Simulation summary

At the RPBE level, atomic oxygen adsorbed on the clean (111) facet of Ir (θ = 0.98 nm⁻²) shows a shortest bond from adsorbate O to surface Ir of 2.06 Å.